Calculated properties

crystal	case	functional	W_ad on Zn(0001) (r²SCAN+rVV10) [J m⁻²]	r2SCAN+rVV10 wetting ratio with Zn(0001)	r2SCAN+rVV10 interfacial energy with Zn(0001) [J m⁻²]
WC-type VN	partner: Zn(0001)	r2SCAN+rVV10	2.08	1.75	2.50